Calculated properties

According to rVV10, a 2D sheet of TaSn2SSe5 (Cm) (2L) has a cleavage energy Ecl of 0.39 J/m^2. At the PET-MAD-S 1.6+D3(BJ) (machine-learned potential) level, a 2D sheet of Ca2CdI6 (C2/m) (layer number N = 1) shows a cleavage energy Ecl of 0.19 J/m^2.